Computed values

[PBE] CdSnZn₂O₄ (C2/m): formation energy per atom = -1.0 eV/atom
[PBEsol] PtCdSi (F4̄3m): formation energy per atom = -0.2 eV/atom